Simulation summary

the aqueous cleavage of the Ge-H bond of GeH(GeH3)F-H (a cluster model of germanium) by OH⁻, 3 further explicit waters, etchant at 1 mol/L, an alternative to the lowest path found, associative path
functional: ωB97M-V/SMD//B3LYP-D4
remark: this method missed its lab check; rough, as a constrained structure stands in for a saddle; ωB97M-V's barriers for Ge and SiGe are far above those from measured etch rates
Gibbs energy barrier at 25 °C (largest rise from the reactants or any minimum reached first): 106.6 kJ/mol